DFT results

BaTiO3 (perovskite), (110) layer biaxially strained by 0%, R3m space group, pseudocubic a axis no longer than b by PBEsol (remark: the same calculation in r2SCAN+rVV10 missed its lab check; the cell is polar, so this may be a frozen ferroelectric's response; r2SCAN+rVV10 missed a lab check of how strain shifts anatase's soft mode) → relative contribution of the soft mode to the lattice dielectric constant along a 0.29, b-axis soft-mode contribution normalized to the b-axis ionic dielectric constant 0.29
amorphous In-Ga-Zn oxide (In:Ga:Zn = 2:1:1), In atom (bonded to 5 O and 1 H; to 5 O without the defect; 1.98 Å from the defect) at an O vacancy holding one H (charge -1; as H on metal; the missing O was bonded to 1 In, 1 Ga and 1 Zn; nearest metals Ga at 1.5 Å, In at 1.8 Å, Zn at 2.1 Å, In at 3.6 Å and In at 3.6 Å) by r2SCAN (remark: such values missed their lab check, which had only other elements; a learned potential made the glass; it may ionize in a larger cell; metals trap two of the electrons, and in HSE06 such forms are almost never as stable as charge +1) → ¹¹⁵In quadrupole coupling C_Q (eQV_zz/h) 212 MHz, EFG tensor asymmetry 0.47
amorphous multicomponent oxide with In, Ga and Zn cations in a mole ratio of 3:2:1, Ga atom (neighbours O at 1.83, 1.85 and 1.91 Å; H at 1.59 Å; nearest metal Zn at 3.08 Å; 1.59 Å from the defect) at interstitial H (charge -1; as H on metal; nearest metals Ga at 1.6 Å, In at 2.3 Å, Zn at 2.7 Å, In at 2.8 Å and In at 3.3 Å) by r2SCAN ΔSCF (remark: not checked against measurements; a learned potential made the glass; usually not the lowest form at this charge; without the cell's charged background, about 0.2 eV higher per unit of positive charge) → Ga 2p XPS binding energy shift vs. the mean over Ga atoms in the defect-free film -0.15 eV
substitutional Pd on the Ti site in amorphous TiSi, average over sites by PBEsol on r2SCAN geometries (remark: not checked against measurements; a learned potential made the glass; other atoms move most in some hops; sites were chosen for an easy hop of the host's atom) → vacancy-mediated migration barrier into an adjacent Ti vacancy 0.39 eV
indium zinc oxide (amorphous, 1 In per 5 Zn), O atom (neighbours Zn at 1.90 Å (which has 3 O), Zn at 1.98 Å (4 O), Zn at 2.02 Å (4 O), In at 2.44 Å (6 O); 2.45 Å from the defect) at an O vacancy (charge +2; the missing O was bonded to 4 Zn; nearest metals Zn at 2.0 Å, Zn at 2.1 Å, Zn at 2.3 Å, Zn at 2.5 Å and Zn at 3.3 Å), broadened by 1 eV, energy scale aligned to the experimental peak of ZnO by r2SCAN with half a core hole (remark: not checked against measurements; a learned potential made the glass; includes a lasting rearrangement of the glass) → absolute height of the 1st of 2 peaks in the oxygen K-edge absorption spectrum 0.91 Mb, O K-edge XAS peak cross-section (peak 2 of 2) 1.12 Mb
SiO2/4H-SiC(1-100) stack, Si atom (bonded to 3 O at 1.63 to 1.64 Å; 1.5 Å from the defect's centre; 4.1 Å into the amorphous SiO2 from the interface) at an O vacancy (charge 0; 4.6 Å into the amorphous SiO2 from the interface) in a stack by HSE06 (remark: one small model of the interface) → silicon partial atomic charge (IAO scheme, ground state) 1.39 e
Si2N2O (Cmc21), Al on Si's site next to P on Si's site, charge +1, spin 1/2, about C1 symmetry, nucleus: N with 2 Si at 1.69 to 1.71 Å and 1 Al at 1.80 Å, 2.88 Å from the atom with the most spin by HSE06 → smallest-magnitude principal value of the ¹⁴N hyperfine tensor 2.29 MHz, ¹⁴N principal hyperfine coupling constant (middle by magnitude) 2.44 MHz, ¹⁴N hyperfine A-tensor eigenvalue with the largest absolute value 12.7 MHz, core-polarization contribution to the ¹⁴N isotropic hyperfine coupling constant -3.31 MHz
diamond-cubic Ge (Fd-3m), Os on Ge's site, in its lowest form at each charge by HSE06 (remark: a charge isn't stable at this strain) → ΔE^f (q = -1, E_F = E_v, hydrostatic, ΔV/V_0 = -1.5%) -12 meV, ΔE^f (q = -1, E_F = E_v, hydrostatic, ΔV/V_0 = +1.5%) 11 meV, ΔE_f at +2% biaxial strain in the (001) plane, lowest-energy defect orientation, q = -1, E_F = E_VBM -224 meV, strain-induced shift in formation energy for the lowest-energy defect orientation, uniaxial stress along [110], -1% strain, q = -1, E_F = E_VBM -93 meV, strain-induced shift in formation energy for the lowest-energy defect orientation, uniaxial stress along [110], +1% strain, q = -1, E_F = E_VBM -86 meV